r2SCAN with semicore states predicts that an O atom (bonded to 2 In and 2 Ga at 1.90 to 2.36 Å) in a-In-Ga-O (cation ratio In:Ga = 1:2) (undefected host, quenched structure no. 6) (remark: such values missed their lab check; a learned potential made the glass) has an electric quadrupole coupling constant C_Q of the O-17 nucleus of 2.01 MHz.
r2SCAN with semicore states gives an O atom (bonded to 3 In at 2.05 to 2.22 Å) in a-In-Zn-O (cation ratio In:Zn = 5:1) (undefected host, quenched structure no. 3) (remark: such values missed their lab check; a learned potential made the glass) an electric quadrupole coupling constant C_Q of the O-17 nucleus of -3.33 MHz.
LAK on r2SCAN geometries predicts that an O atom (bonded to 4 Zn; 2.71 Å from the defect) at an O vacancy holding one H (charge -1; as H on metal; the missing O was bonded to 2 Ga and 2 Zn; nearest metals Zn at 1.3 Å, Ga at 1.9 Å, Ga at 2.4 Å, Zn at 2.5 Å and Zn at 2.9 Å) in amorphous mixed oxide of indium, gallium and zinc in the atomic proportions 1:1:4 (remark: such values missed their lab check; a learned potential made the glass; metals trap two of the electrons, and in HSE06 such forms are almost never as stable as charge +1) has an electric quadrupole coupling constant C_Q of the O-17 nucleus of 2.26 MHz.
LAK on r2SCAN geometries gives an O atom (bonded to 1 In, 1 Ga and 2 Zn; 3.14 Å from the defect) at interstitial H (charge -1; as H on metal; nearest metals Zn at 1.6 Å, Ga at 1.8 Å, In at 3.1 Å, In at 3.3 Å and In at 3.3 Å) in amorphous mixed oxide of indium, gallium and zinc in the atomic proportions 3:1:1 (remark: such values missed their lab check; a learned potential made the glass; usually not the lowest form at this charge) an electric quadrupole coupling constant C_Q of the O-17 nucleus of -2.37 MHz.
r2SCAN with semicore states gives an O atom (bonded to 3 Ga at 1.87 to 1.98 Å) in amorphous In-Ga-Zn oxide (In:Ga:Zn = 2:3:1) (defect-free, quenched sample 5) (remark: such values missed their lab check; a learned potential made the glass) an electric quadrupole coupling constant C_Q of the O-17 nucleus of 3.96 MHz.
r²SCAN predicts that an O atom (neighbours Zn at 2.00 Å (which has 4 O), In at 2.07 Å (4 O), Zn at 2.13 Å (4 O), In at 2.20 Å (4 O); 3.01 Å from the defect) at an O vacancy holding two H (charge 0; as two H on metals; the missing O was bonded to 4 In; nearest metals In at 2.2 Å, In at 2.3 Å, In at 2.4 Å, In at 2.8 Å and Zn at 3.0 Å) in amorphous mixed oxide of indium, gallium and zinc in the atomic proportions 2:1:3 (remark: such values missed their lab check; a learned potential made the glass) has an electric quadrupole coupling constant C_Q of the O-17 nucleus of -3.40 MHz and an electric field gradient asymmetry parameter of 0.39.
r2SCAN with semicore states predicts that an O atom (bonded to 1 In and 3 Zn at 1.91 to 2.38 Å) in amorphous In-Zn oxide (In:Zn = 1:2) (defect-free, quenched sample 4) (remark: such values missed their lab check; a learned potential made the glass; the sign means little, as η is near 1) has an electric quadrupole coupling constant C_Q of the O-17 nucleus of 2.51 MHz.
HSE06 on r2SCAN geometries gives an O atom (bonded to 1 Ga and 2 Zn; 3.71 Å from the defect) at interstitial H (charge +1; as a hydroxyl; nearest metals Ga at 2.5 Å, In at 2.7 Å, Ga at 2.9 Å, In at 3.1 Å and Zn at 3.1 Å) in a-InGaZnO₄ cooled at a rate of 3 × 10¹² K/s (remark: such values missed their lab check; a learned potential made the glass) an electric quadrupole coupling constant C_Q of the O-17 nucleus of 3.47 MHz.
r²SCAN gives an O atom (bonded to 1 In and 2 Zn; 2.99 Å from the defect) at an O vacancy (charge +2; the missing O was bonded to 4 In; nearest metals In at 2.3 Å, In at 2.4 Å, In at 2.5 Å, In at 2.8 Å and Zn at 3.4 Å) in a-In-Zn-O (cation ratio In:Zn = 2:1) (remark: such values missed their lab check; a learned potential made the glass) an electric quadrupole coupling constant C_Q of the O-17 nucleus of 6.15 MHz and an electric field gradient asymmetry parameter of 0.73.
r²SCAN predicts that an O atom (bonded to 1 Ga and 3 Zn; to 1 Ga and 2 Zn without the defect; 3.16 Å from the defect) at interstitial H (charge -1; as H on metal; nearest metals Zn at 1.6 Å, Zn at 1.6 Å, Ga at 2.7 Å, Ga at 3.0 Å and Ga at 3.4 Å) in a-Ga-Zn-O (cation ratio Ga:Zn = 1:1) (remark: such values missed their lab check; a learned potential made the glass; usually not the lowest form at this charge; includes a lasting rearrangement of the glass) has an electric quadrupole coupling constant C_Q of the O-17 nucleus of 3.43 MHz and an electric field gradient asymmetry parameter of 0.62.
LAK on r2SCAN geometries gives an O atom (bonded to 3 In; to 2 In and 1 Ga without the defect; 3.33 Å from the defect) at an O vacancy holding two H (charge 0; as two H on metals; the missing O was bonded to 2 In and 2 Ga; nearest metals In at 1.9 Å, Ga at 2.1 Å, In at 2.1 Å, Ga at 2.9 Å and Ga at 3.4 Å) in amorphous In-Ga oxide (In:Ga = 2:1) (remark: such values missed their lab check; a learned potential made the glass; includes a lasting rearrangement of the glass) an electric quadrupole coupling constant C_Q of the O-17 nucleus of -2.55 MHz.
r2SCAN with semicore states gives an O atom (bonded to 3 In and 1 Ga at 2.00 to 2.25 Å) in amorphous mixed oxide of indium, gallium and zinc in the atomic proportions 5:1:3 (undefected host, quenched structure no. 6) (remark: such values missed their lab check; a learned potential made the glass) an electric quadrupole coupling constant C_Q of the O-17 nucleus of 4.16 MHz.
HSE06 on r2SCAN geometries predicts that an O atom (bonded to 2 In and 1 Ga; 3.77 Å from the defect) at interstitial H (charge +1; as a hydroxyl; nearest metals Ga at 2.4 Å, Ga at 2.7 Å, In at 2.8 Å, In at 2.8 Å and In at 2.8 Å) in a-In-Ga-O (cation ratio In:Ga = 1:1) (remark: such values missed their lab check; a learned potential made the glass) has an electric quadrupole coupling constant C_Q of the O-17 nucleus of 4.98 MHz.
HSE06 on r2SCAN geometries predicts that an O atom (bonded to 3 Ga; 2.64 Å from the defect) at an O vacancy holding one H (charge +1; as H on metal; the missing O was bonded to 2 Ga and 1 Zn; nearest metals Ga at 1.7 Å, Zn at 2.0 Å, Ga at 2.5 Å, Ga at 2.8 Å and Ga at 3.2 Å) in a-Ga-Zn-O (cation ratio Ga:Zn = 5:1) (remark: such values missed their lab check; a learned potential made the glass) has an electric quadrupole coupling constant C_Q of the O-17 nucleus of 6.46 MHz.
HSE06 on r2SCAN geometries gives an O atom (of a hydroxyl; neighbours Ga at 2.02 Å (which has 4 O), Zn at 2.03 Å (4 O), Zn at 2.24 Å (5 O); H at 0.970 Å; 0.97 Å from the defect) at an O vacancy holding two H (charge +2; as one H on metal and a hydroxyl; the missing O was bonded to 1 Ga and 3 Zn; nearest metals Ga at 1.7 Å, Zn at 2.3 Å, Zn at 2.8 Å, Zn at 3.0 Å and Zn at 3.4 Å) in a-Ga-Zn-O (cation ratio Ga:Zn = 1:2) (remark: such values missed their lab check; a learned potential made the glass) an electric quadrupole coupling constant C_Q of the O-17 nucleus of -5.95 MHz and an electric field gradient asymmetry parameter of 0.36.
HSE06 on r2SCAN geometries gives an O atom (bonded to 2 In and 1 Zn; 3.45 Å from the defect) at an O vacancy (charge 0; the missing O was bonded to 1 In, 1 Ga and 1 Zn; nearest metals Ga at 1.6 Å, In at 1.6 Å, Zn at 2.0 Å, In at 3.3 Å and Zn at 3.4 Å) in amorphous mixed oxide of indium, gallium and zinc in the atomic proportions 2:1:2 (remark: such values missed their lab check; a learned potential made the glass; the sign means little, as η is near 1) an electric quadrupole coupling constant C_Q of the O-17 nucleus of -3.40 MHz.
HSE06 on r2SCAN geometries gives an O atom (bonded to 4 Zn; 3.07 Å from the defect) at interstitial H (charge -1; as a hydroxyl; nearest metals Zn at 2.2 Å, Zn at 2.4 Å, Zn at 2.4 Å, Zn at 2.4 Å and Zn at 2.8 Å) in a-Ga-Zn-O (cation ratio Ga:Zn = 1:5) (remark: such values missed their lab check; a learned potential made the glass; it may ionize in a larger cell; metals trap two of the electrons, and in HSE06 such forms are almost never as stable as charge +1; includes a lasting rearrangement of the glass) an electric quadrupole coupling constant C_Q of the O-17 nucleus of -3.08 MHz.
LAK on r2SCAN geometries gives an O atom (bonded to 1 Ga and 2 Zn; 3.89 Å from the defect) at an O vacancy with two H 3.4 and 5.8 Å away (charge +2; as one H on metal and a hydroxyl; the missing O was bonded to 2 Ga and 1 Zn; the metals nearest to the vacant site are Ga at 1.7 Å, Ga at 2.0 Å, Zn at 2.2 Å, Ga at 3.3 Å and Zn at 3.4 Å) in a-Ga-Zn-O (cation ratio Ga:Zn = 2:1) (remark: such values missed their lab check; a learned potential made the glass; includes a lasting rearrangement of the glass) an electric quadrupole coupling constant C_Q of the O-17 nucleus of 5.03 MHz.
HSE06 on r2SCAN geometries gives an O atom (neighbours Zn at 1.94 Å (which has 4 O), Zn at 2.04 Å (4 O), In at 2.17 Å (6 O), In at 2.45 Å (4 O); 3.85 Å from the defect) at an O vacancy (charge 0; the missing O was bonded to 1 In and 2 Zn; nearest metals Zn at 1.7 Å, In at 1.8 Å, Zn at 2.3 Å, Zn at 3.4 Å and Zn at 3.5 Å) in a-In-Zn-O (cation ratio In:Zn = 1:1) (remark: such values missed their lab check; a learned potential made the glass; the structure isn't a minimum in HSE06) an electric quadrupole coupling constant C_Q of the O-17 nucleus of -2.49 MHz and an electric field gradient asymmetry parameter of 0.46.
r2SCAN with semicore states gives an O atom (bonded to 3 Ga at 1.82 to 2.00 Å) in amorphous Ga2O3 (defect-free, quenched sample 6) (remark: such values missed their lab check; a learned potential made the glass) an electric quadrupole coupling constant C_Q of the O-17 nucleus of 5.71 MHz.
LAK on r2SCAN geometries gives an O atom (bonded to 1 In and 2 Ga at 1.82 to 2.16 Å) in a-In-Ga-O (cation ratio In:Ga = 1:5) (undefected host, quenched structure no. 7) (remark: such values missed their lab check; a learned potential made the glass) an electric quadrupole coupling constant C_Q of the O-17 nucleus of 5.36 MHz.
LAK on r2SCAN geometries predicts that an O atom (bonded to 1 In and 2 Ga; to 2 In and 1 Ga without the defect; 2.46 Å from the defect) at an O vacancy holding two H (charge 0; as two H on metals; the missing O was bonded to 2 In and 2 Ga; nearest metals Ga at 1.6 Å, Ga at 1.9 Å, In at 2.9 Å, In at 3.4 Å and In at 3.5 Å) in amorphous mixed oxide of indium, gallium and zinc in the atomic proportions 3:2:1 (remark: such values missed their lab check; a learned potential made the glass; includes a lasting rearrangement of the glass) has an electric quadrupole coupling constant C_Q of the O-17 nucleus of 4.42 MHz.
r²SCAN gives an O atom (bonded to 4 In; 2.90 Å from the defect) at interstitial H (charge +1; as a hydroxyl; nearest metals In at 2.4 Å, In at 2.4 Å, In at 2.5 Å, In at 2.7 Å and In at 3.5 Å) in amorphous form of In₂O₃ (remark: such values missed their lab check; a learned potential made the glass; the structure isn't a minimum in HSE06) an electric quadrupole coupling constant C_Q of the O-17 nucleus of -1.15 MHz and an electric field gradient asymmetry parameter of 0.87.
HSE06 on r2SCAN geometries gives an O atom (bonded to 1 In, 1 Ga and 1 Zn; to 1 In, 1 Ga and 2 Zn without the defect; 1.73 Å from the defect) at an O vacancy (charge 0; the missing O was bonded to 1 In and 2 Zn; nearest metals Zn at 1.9 Å, Zn at 2.0 Å, Ga at 2.7 Å, In at 2.7 Å and Zn at 3.5 Å) in amorphous mixed oxide of indium, gallium and zinc in the atomic proportions 1:1:2 (remark: such values missed their lab check; a learned potential made the glass; the sign means little, as η is near 1) an electric quadrupole coupling constant C_Q of the O-17 nucleus of -3.38 MHz.